Calculated properties

Q: What does B3LYP give for MgCdSe2 [R3m, #160] (-2.4% uniaxial strain along [0001])?
A: The calculated min. direct gap is 2.652 eV.

Q: What does HSE06 give for Sc7GaN8 [I4/mmm] (on the lattice of Sc7InN8)?
A: The calculated min. direct gap is 1.220 eV.